DFT-LDA run on tetragonal FePt2Ni (I-4m2, No. 119), (100) surface plane, 7.4-Å-thick slab finished: electronic DOS in a window of about ±0.2 eV centered on the Fermi energy = 1.268 states/eV per atom, spin polarization P close to the Fermi level = -44.99 %, largest local spin magnetic moment μ_spin = 3.048 μ_B
HSE06 hybrid DFT run on Ag2In, (101) film, about 8 Å thick ({610} on the underlying cubic axes), with Au for the outermost In finished: electronic DOS in a window of about ±0.2 eV centered on the Fermi energy = 0.272 states/eV per atom
DFT (PBEsol) run on tetragonal Nb6VPt (I4/mmm, No. 139), (100) surface plane, 11.4-Å-thick slab finished: electronic DOS in a window of about ±0.2 eV centered on the Fermi energy = 1.014 states/eV per atom
DFT-LDA run on tetragonal TiCuGeSi (P4/nmm, No. 129), (100) surface plane, 3.6-Å-thick slab finished: electronic DOS in a window of about ±0.2 eV centered on the Fermi energy = 0.476 states/eV per atom
HISS+SOC run on WMoIrAg, (001) thin film, around 10 Å in thickness, indices relative to the ordered structure's axes, outermost Mo exchanged for Nb finished: electronic DOS in a window of about ±0.2 eV centered on the Fermi energy = 0.439 states/eV per atom
DFT-LDA run on orthorhombic Mg5Sb (Cmmm, No. 65), (100) surface plane, 4.4-Å-thick slab finished: electronic DOS in a window of about ±0.2 eV centered on the Fermi energy = 0.531 states/eV per atom
DFT (PBEsol) run on triclinic Fe2Sn13 (P-1, No. 2), (100) surface plane, 13.6-Å-thick slab finished: electronic DOS in a window of about ±0.2 eV centered on the Fermi energy = 0.487 states/eV per atom
r²SCAN+rVV10 run on trigonal Mg6Rh2Pd (P-3m1, No. 164) finished: electronic DOS in a window of about ±0.2 eV centered on the Fermi energy = 0.257 states/eV per atom
DFT-LDA run on V3Mo3Sb2 (R32) finished: electronic DOS in a window of about ±0.2 eV centered on the Fermi energy = 0.656 states/eV per atom
r²SCAN+SOC run on Au2GeSb (R-3m) finished: electronic DOS in a window of about ±0.2 eV centered on the Fermi energy = 0.411 states/eV per atom, mean magnitude of the group velocity on the Fermi surface = 10.21 10⁵ m/s
HSE06 hybrid DFT run on TiPd2Sn, (100) film, about 8 Å thick ({110} on the underlying tetragonal axes), with Rh for the outermost Pd finished: electronic DOS in a window of about ±0.2 eV centered on the Fermi energy = 0.464 states/eV per atom, spin polarization P close to the Fermi level = 20.22 %, largest local spin magnetic moment μ_spin = 1.207 μ_B
r2SCAN meta-GGA run on hexagonal AuBi (P6_3/mmc, No. 194) finished: electronic DOS in a window of about ±0.2 eV centered on the Fermi energy = 0.375 states/eV per atom, mean magnitude of the group velocity on the Fermi surface = 9.929 10⁵ m/s